Calculated properties

We ran PET-OMat-S (machine-learned potential) on Be2Cd2S3Te [R3m] and found that its single-crystal elastic constant C44 is 21.33 GPa, its ν_VRH is 0.331, its longitudinal acoustic velocity (polycrystalline average) is 4.485 km s⁻¹, its aggregate shear-wave velocity V_S is 2.256 km s⁻¹ and its Debye characteristic temperature from elastic data is 267.6 K.